Crystal; Symmetry; Case; Theory; Remark; Energy difference ΔE with respect to the Pm ordered configuration [meV per atom]
triclinic Al3GaN3P; P1; -; PBEsol; -; -15.26
triclinic Co2Cu2In2BiSb; P1; P1 site ordering, fraction of unlike pairs = 50%; r2SCAN+rVV10; doubtful: it includes the strain energy of another functional's geometry; -4.413